Simulation summary

DFT (PBEsol) gives the band of the O-H stretch of hydrogen-bonded OH bonded to Si (the lower in wavenumber of 2 such; one mode per cell) at the reacting site before the step O-H* + SiMe3(OEt) → O-SiMe2(OEt)* + CH4 on OH-terminated amorphous SiO2 (4.1 OH nm⁻²) (1.5 nm² per periodic cell) (remark: one small patch, and a learned potential made the glass) a mean bond distance of the stretching bonds of 1.000 Å.